First-principles data

| crystal | space group | system | theory | remark | result |
|---|---|---|---|---|---|
| tetragonal moly disilicide | I4/mmm | freestanding 0.68 nm thick membrane with (110) surface orientation, made, 3 atomic layers | PBEsol on rescaled r2SCAN geometries | - | density of states at the Fermi level 0.513 states/(eV atom) |
| rutile TiO₂ with 1 Ti replaced by Zr in a supercell of 8 formula units | - | (101) film clamped to the lattice of SnO2, space group P1, the ideal rutile cell's axes | r2SCAN+rVV10 | not checked against measurements; for one orientation of the dopants | lattice constant a 4.750 Å; lattice constant b 4.747 Å; lattice constant c 2.975 Å; volume per formula unit 33.50 Å³; largest deviation of a cell angle from 90° 2.8 degrees |
| bare amorphous InGaZnO₄ substrate | - | Cl atom (bonded to Ga of the surface) of reacted SiCl4 (split into Cl3Si (on O and Zn) and Cl (on Ga)), coverage 0.86 per nm² | HSE06 ΔSCF on r2SCAN+rVV10 geometries | its lab check passed, but had no case like this; one small patch, and a learned potential made the glass; other products may be lower | core-level Cl 2p3/2 binding energy (from the vacuum level of the adsorbate-free surface, calibrated to one measured line) 204.68 eV |
| hydroxylated m-HfO₂(1̄11) with terminal and bridging OH coverages of 2.3 and 2.3 nm⁻² | - | N atom (in C9H24HfN3; bonded to 2 C and Hf) of the adsorbed product of the step O-H* + Hf(NEtMe)4 → O-Hf(NEtMe)3* + HNEtMe, coverage 0.76 per nm² | PBEsol ΔSCF on r2SCAN+rVV10 geometries | not checked against measurements; the product may have lower forms | core-level N 1s binding-energy shift (relative to N bonded to 2 C and Hf in gaseous Hf(NEtMe)4) -0.22 eV |
| SiMe3(NMe2) adsorbed on Si(100)-(2×1), with one OH and one H on each dimer, and every OH on the same side of the row | - | coverage 0.85 per nm², intact | r2SCAN+rVV10 | not checked against measurements | adsorption energy (negative if bound) -0.82 eV |
| As substituting for Si at the coincidence interface of tetragonal WSi2(110) with Si-terminated 3C-SiC(111) | - | one solute atom per 0.71 nm², matched at 4:9 surface cells, rotated by 0.2°, SiC strained by -1.7% and -2.5% | RPBE | not checked against measurements; an idealized interface, with no sites tried inside the SiC | segregation energy from a substitutional site in bulk WSi2 (negative if bound) (most stable site) -1.24 eV |
| CH₂CNH adsorbed on Ni-terminated δ-Ni₂Si(100) (axes b < a < c) | - | - | detailed balance with unit sticking on optB88-vdW//rev-vdW-DF2 | the same calculation in rev-vdW-DF2 missed its lab check on binding energies | log10 of the desorption rate constant in s⁻¹ (200 °C) -2.0; log10 of the desorption rate constant in s⁻¹ (300 °C) 1.4; log10 of the desorption rate constant in s⁻¹ (400 °C) 3.8 |
| In2O3 (Ia-3) with Si on 6.25% of the In sites (1.9×10²¹ cm⁻³) | - | periodic array of neutral dopants, site beside 6 O, at the undoped r2SCAN lattice, site symmetry -3, no spin-orbit coupling | HSE06 on r2SCAN geometries | not checked against measurements; another form is close in energy, and other methods may prefer it | number of free electrons per dopant 1 |
| methylated a-SiO₂ slab modeling SiOCH, bearing 2.8 Si-CH₃ groups and 1.4 OH groups per nm² | - | reaction O-H* + Ru(dmpd)2 → O-Ru(dmpd)* + Hdmpd (Ru(dmpd)2 = bis(2,4-dimethylpentadienyl)ruthenium) at a full inhibitor layer of acetic acid (bound by AcOH + OH* → C2H3O2* + H2O; 0.7 per nm²), 1.45 nm² cell, gas at 10 Pa | transition-state theory on HSE06-D3(BJ)//r2SCAN+rVV10 | not checked against measurements; a higher saddle may lie on the way; from a constrained structure, not a true saddle; one patch of a glass that a learned potential made; the slab may have a lower form; the true top may be higher; with estimated vibrations | Arrhenius activation energy of the reaction from the adsorbed state (250 °C) 2.69 eV; log10 of the rate constant of the reaction from the adsorbed state in s⁻¹ (250 °C) -11.5; log10 of the reverse rate constant in s⁻¹ (250 °C) 12.4; log10 of the reaction probability per collision (250 °C) -24.6 |
| Si2ON2 | Cmc21 | Cd on Si's site, in the growth that favours it most, with chemical potentials relative to the elements of 0 eV for Cd and -1.69 eV for Si | r2SCAN with HSE06 band edges | not converged with the cell's size; not checked against measurements | formation energy with Fermi level at valence band top (charge -2) 11.39 eV; formation energy with Fermi level in mid gap 4.77 eV |
| w-aluminium nitride | - | point defect Pt_Al | DD-RSH-CAM | - | distance from the Pt atom to its nearest neighbour, N (charge -3) 2.09 Å; displacement of the Pt atom from the lattice site (charge -3) 0.58 Å |
| an isolated pair of neutral Be and Te atoms | - | lowest electronic state found, classical scattering by the repulsive part of the potential, by centre-of-mass energy | scalar-relativistic Hartree-Fock | not checked against measurements | momentum-transfer cross section (at 100 eV) 2.60 Å²; momentum-transfer cross section (at 300 eV) 1.40 Å²; momentum-transfer cross section (at 1000 eV) 0.616 Å²; momentum-transfer cross section (at 3000 eV) 0.252 Å² |
| a-In–Ga–Zn–O with cation ratio In:Ga:Zn = 3:1:2 | - | In atom (bonded to 6 O; 2.66 Å from the defect) at an O vacancy (charge 0; the missing O was bonded to 3 In and 1 Zn; nearest metals Zn at 1.5 Å, In at 2.0 Å, In at 2.4 Å, In at 2.7 Å and In at 3.4 Å) | LAK on r2SCAN geometries | such values missed their lab check, which had only other elements; a learned potential made the glass; includes a lasting rearrangement of the glass | quadrupole coupling C_Q of ¹¹⁵In 106 MHz |
| gas-phase dissociative ionization e⁻ + InCl3(OMe2) → InCl3⁺ + Me2O + 2 e⁻ | - | - | B2GP-PLYP-D3(BJ)//ωB97X-D3(BJ) | not checked against measurements | thermochemical threshold energy at 0 K 12.08 eV |
| gaseous GaCl2(SMe)⁻ | - | doublet, anion of: dichloro(methanethiolato)gallium | ωB97X-D3(BJ) | - | Hirshfeld spin population on the methanethiolato ligand 0.16 |
| tetragonal (P4mm) BaTiO₃(001) sandwiched between short-circuited Fe(001) electrodes | - | 17 cation planes thick, ending in TiO2, bcc Fe strained to fit the film, abrupt single-domain model, planes counted from the interface that the polarization points away from | r2SCAN+rVV10 | not checked against measurements | density of states at the Fermi level in cation plane 1 0.77 per eV per cation; density of states at the Fermi level in cation plane 2 0.0069 per eV per cation; density of states at the Fermi level in cation plane 3 0.085 per eV per cation; density of states at the Fermi level in cation plane 4 0.00096 per eV per cation; density of states at the Fermi level in cation plane 5 0.018 per eV per cation; density of states at the Fermi level in cation plane 6 0.00027 per eV per cation |
| Si₂H₆* → 2 SiH₃* on Si-terminated CoSi₂(111) | - | - | harmonic transition-state theory on rev-vdW-DF2 | this method missed its lab check on barriers | log10 of the backward rate constant in s⁻¹ (300 °C, per site at unit coverages) -6.9; log10 of the reaction probability per collision from the gas (300 °C) -7.3 |
| amorphous In-Ga oxide (In:Ga = 1:5) | - | O atom (neighbours Ga at 1.84 Å (which has 4 O), Ga at 1.93 Å (6 O), Ga at 1.93 Å (5 O); 3.26 Å from the defect) at an O vacancy (charge 0; the missing O was bonded to 1 In and 3 Ga; nearest metals Ga at 1.3 Å, In at 2.2 Å, Ga at 2.4 Å, Ga at 3.0 Å and In at 3.5 Å) | r2SCAN ΔSCF | not checked against measurements; a learned potential made the glass | core-level O 1s binding-energy shift (relative to its element's mean in the defect-free film) 0.17 eV |
| CHCHCHC(CH)CHC adsorbed on CO-precovered Rh(111) with 4.0 CO per nm² | - | 1.01 nm² cell | rev-vdW-DF2 | - | net Bader charge on the adsorbate -0.49 e; work function change on adsorption -0.97 eV; highest harmonic wavenumber of the adsorbate 3062 cm-1 |
| the aqueous cleavage of the Si-C bond of Si(OH)F2-CH3 (a cluster model of a low-k organosilicate) by F⁻ | - | 3 further explicit waters, etchant at 1 mol/L, associative path | ωB97M-V/SMD//B3LYP-D4 | this method missed its lab check | Gibbs energy barrier at 25 °C (largest rise from the reactants or any minimum reached first) 151.5 kJ/mol; log10 of the Eyring rate per bond in s⁻¹ (25 °C, 1 mol/L of etchant) -13.7; log10 of the second-order Eyring rate constant per bond in L mol⁻¹ s⁻¹ (25 °C, dilute limit) -13.7 |
| interstitial W in amorphous Ti₃₈B₂₅N₃₇ | - | relaxed from the largest voids, mean over sites | r2SCAN meta-GGA | not checked against measurements; a learned potential made the glass; the glass settled further at some sites | solution energy (against bulk W) 0.90 eV |
| SiCl₄(ads) on the clean (001) surface of tetragonal W₂N isotypic with β-Mo₂N | - | coverage 0.68 per nm², intact | r2SCAN+rVV10 | the surface is metastable, as it has a lower form; at best metastable, as a reacted form is lower in r2SCAN+rVV10; a bond of the surface opens | net Bader charge on the adsorbate 0.04 e; work function change on adsorption 0.14 eV |
| clean copper (111) surface | - | reaction HfI4 → HfI3* + I* at a full inhibitor layer of 3-hexyne (bound by hexyne → C6H9* + ½ H2; 2.7 per nm²), 1.48 nm² cell | optB88-vdW//r2SCAN+rVV10 | not checked against measurements; the inhibitors move aside, over an unknown barrier | transition-state energy (relative to the separated reactants) -1.02 eV; activation barrier (from the adsorbed state) 0.28 eV; shift of the transition-state energy by the inhibitor (inhibited less uninhibited surface, each at its best site) 0.94 eV; reaction energy (from the separated reactants to the adsorbed products) -1.08 eV |
| Pt(CH₃)₂(CO) on the Si-terminated PtSi(011) surface (axes b < a < c) | - | - | RPBE//rev-vdW-DF2 | the same calculation in rev-vdW-DF2 missed its lab check; some starts fell apart, so it may be short-lived | formation energy (against Pt(s), CH4(g), H2O(g) and H2(g)) 3.50 eV |
| gas-phase dissociative electron attachment e⁻ + SiMe(OH) → Si(OH) + CH3⁻ | - | - | r2SCAN-D4//ωB97X-D3(BJ) | not checked against measurements | thermochemical threshold energy at 0 K 3.06 eV |
| a single Mo adatom on Co(0001) under 1.5% of biaxial compression | - | - | RPBE | - | distance to the nearest Co atom (at the easiest hop's saddle) 2.19 Å; height above the clean surface's outermost atom (at the easiest hop's saddle) 1.70 Å; Bader charge (at the easiest hop's saddle) 0.36 e; magnitude of its Hirshfeld spin moment (at the easiest hop's saddle) 1.09 μB |
| Cu3Au-type Al₃Zr(111) with one adsorbed chlorine atom per surface cell | - | 116 Å² surface cell | PBEsol + Boltzmann transport | the same calculation in r2SCAN missed its lab check on pure metals; a wider cell would probably scatter more | diffuseness 1 - p of electron scattering (share of drift momentum lost, 0 if specular) 0.591; added resistivity times thickness per surface of a thick film 10.18 μΩ cm nm; diffuse-scattering cross-section per defect 8.9 Å²; rise in resistivity times thickness over the clean surface's, scaled to one defect per nm² 1.54 μΩ cm nm |
| reaction Ru(dmbd)(CO)3(g) + 6 AlH3(N(CH3)3)(g) → RuAl6(s) + dmbd(g) + 6 N(CH3)3(g) + 3 CO(g) + 9 H2(g) | - | dmbd: 2,3-dimethylbutadiene | r2SCAN+rVV10//rev-vdW-DF2 | this method missed its lab check, putting depositions too far uphill | electronic reaction energy 0.90 eV; reaction free energy with each gas at 1 bar (200 °C) -6.81 eV; reaction free energy with each gas at 1 bar (300 °C) -8.30 eV; reaction free energy with each gas at 1 bar (400 °C) -9.79 eV |
| gaseous Se(OH)(OMe) | - | name: hydroxo(methoxo)selenium | ωB97M-V//ωB97X-D3(BJ) | not checked against measurements | vertical ionization energy 8.92 eV; adiabatic ionization energy 8.45 eV; adiabatic electron affinity 0.69 eV |
| ion-pair production in the gas phase (e + TiClI → TiCl⁺ + I⁻ + e) | - | - | r2SCAN-D4//ωB97X-D3(BJ) | not checked against measurements | thermochemical threshold energy at 0 K 7.74 eV |
| SiCHCH₂* → CH₂CH* + Si* on the Al-terminated θ-CuAl₂(001) surface | - | - | rev-vdW-DF2 | not checked against measurements | reaction energy (each species adsorbed separately) -0.83 eV |
| single Rh atom on freestanding 1H-MoS₂ monolayer with two adjacent S column vacancies (four S atoms missing) | - | - | HSE06+rVV10 on r2SCAN+rVV10 geometries | the same calculation in r2SCAN+rVV10 missed its lab check | binding energy (at its deepest site, against the free atom, positive if bound) 4.64 eV; energy relative to the free atom (at the transition state for passing through) -3.20 eV; energy relative to an adatom on the pristine sheet (at its deepest site) -2.00 eV; energy relative to an adatom on the pristine sheet (at the transition state for passing through) -0.56 eV |